Ru$_2$Al$_3$ in No. 139, $\mathrm{Cr_{Al}}$ (next to 6 Al and 8 Ru), 1 out of 15 by PET-OMat-S (machine-learned potential) => substitution energy 1.43 eV
TaMoN in No. 129, $\mathrm{Na_{Mo}}$, 1 out of 8 by GAM => substitution energy 4.78 eV
Co$_2$AgS$_4$ in No. 141, $\mathrm{Pb_{Ag}}$, 1 out of 4 by AM05 (remark: doubtful: it includes the strain energy of another functional's geometry) => substitution energy 0.31 eV
TiNi$_2$Te$_3$ in No. 11, $\mathrm{Hf_{Ti}}$, 1 out of 4 by rev-vdW-DF2 (remark: doubtful: it includes the strain energy of another functional's geometry) => substitution energy -0.26 eV
zinc aluminate spinel in No. 227, $\mathrm{Be_{Al}}$, 1 out of 8 by SevenNet-0 (machine-learned potential) => substitution energy 3.91 eV
ordered CuGa$_{0.5}$Al$_{0.5}$Se$_2$ in No. 121, $\mathrm{Cd_{Al}}$, 1 out of 5 by optB86b-vdW (remark: doubtful: it includes the strain energy of another functional's geometry) => substitution energy 1.10 eV
TaW$_3$ in No. 123, $\mathrm{Zr_{Ta}}$, 1 out of 8 by HSE06 => substitution energy 1.07 eV
stannite-type Cu$_2$ZnGeTe$_4$, $\mathrm{In_{Ge}}$, 1 out of 4 by PBEsol => substitution energy -0.58 eV